Calculated properties

ordered Ga0.5In0.5F2 [#15] by HSE06 → formation energy -2.4 eV/atom
Ir2TaZr5 [#115], using the Ti5TaIr2 cell parameters by LAK → density of states within about 0.2 eV of the Fermi level 0.843 states/eV per atom
Ag2HgSSiTe3 [#8] by HSE06 (remark: without LO-TO splitting) → highest zone-center phonon 534 cm-1
SSeTe2Zn4 [#121] by AM05 → formation energy -0.5 eV/atom